DFT results

Compound & Space group & Functional & Volume [Å³ per atom] \\
\hline
magnesium aluminum oxide MgAl$_{10}$O$_{16}$ & No. 160 & HSE06 hybrid DFT & 9.3 \\